DFT results

hexagonal InAlS3 (P63/mmc, hexagonal), +2% biaxial strain in the (10-10) plane
functional: DFT (r2SCAN)
electron effective mass: 0.18 electron masses

orthorhombic MgLa2O4 (Cmce, orthorhombic)
functional: hybrid DFT (HSE06)
computed smallest direct gap: 4.893 eV

orthorhombic ZnNiO2 (Pmmm, orthorhombic)
functional: DFT (r2SCAN)
electron effective mass: 0.26 electron masses

trigonal V2WN3 (P3, trigonal), +2% biaxial strain in the (0001) plane
functional: DFT (r2SCAN)
lattice constant a: 5.088 Å
lattice constant c: 5.407 Å
density: 8.979 g/cm³
mean distance to the nearest neighbour: 1.994 Å
shortest distance from V to its first shell of neighbours: 1.935 Å
longest distance from V to its first shell of neighbours: 2.089 Å

FeRh3Ni3 (I4mm)
functional: PET-OMat-S (machine-learned potential)
shear modulus (Hill average): 91.48 GPa
Young's modulus (Hill average): 237.6 GPa
elastic constant C11: 334.2 GPa
elastic constant C12: 108.2 GPa
elastic constant C13: 163.1 GPa
elastic constant C33: 240.3 GPa

monoclinic RhSeSO8 (Cm, monoclinic)
functional: rev-vdW-DF2
lattice constant a: 9.010 Å
lattice constant b: 7.213 Å
lattice constant c: 4.698 Å
density: 3.768 g/cm³
mean distance to the nearest neighbour: 1.626 Å
β of the conventional cell: 99.22 °

MoCoGaC (P-3m1)
functional: hybrid DFT (HSE06)
remark: doubtful: it includes the strain energy of another functional's geometry
formation energy: 0.06 eV per atom

tetragonal SrAu4Bi4 (I4/m, tetragonal)
functional: rMS-RPBEl
remark: doubtful: it includes the strain energy of another functional's geometry
formation energy: -0.27 eV per atom

rhombohedral La4AuAg2In (R-3m, rhombohedral)
functional: PET-MAD-S 1.6 (machine-learned potential)
shear modulus (Hill average): 12.21 GPa
Young's modulus (Hill average): 34.18 GPa
elastic constant C11: 72.48 GPa
elastic constant C12: 52.48 GPa
elastic constant C13: 43.19 GPa
elastic constant C33: 85.37 GPa

triclinic BaLi2SiS3Se (P1, triclinic)
functional: SG4
hole mass (harmonic mean over directions): 0.803 m_e

NiIr3Ga4 (Im-3m)
functional: DFT (r2SCAN)
volume: 13.6 Å³ per atom

LiBa2RuO6 (Fm-3m)
functional: SevenNet-0 (machine-learned potential)
shear modulus (Hill average): 39.43 GPa
Young's modulus (Hill average): 102.6 GPa
Poisson's ratio (Hill average): 0.301
longitudinal speed of sound in a polycrystal: 4.866 km/s
transverse speed of sound in a polycrystal: 2.595 km/s
elastic Debye temperature: 361.8 K